B2 AgMg (space group Pm-3m) by TPSS => electronic DOS in a window of about ±0.2 eV centered on the Fermi energy 0.291 states/eV per atom, mean Fermi speed 12.81 10⁵ m/s
Sn3Si7 (space group R3m) by MACE-MPA-0 (machine-learned potential) => bulk modulus B 75 GPa
orthorhombic NiGe (space group Pnma), +4.5% shear strain between [010] and [001] by LDA => electronic DOS in a window of about ±0.2 eV centered on the Fermi energy 0.306 states/eV per atom, strain-induced change in total energy 6.547 meV per atom, σ_shear 3.544 GPa
V3Fe3Co2 (space group P-4m2), +0.5% biaxial strain in the (001) plane by r²SCAN (remark: doubtful) => net magnetic moment μ 1.10 μB/atom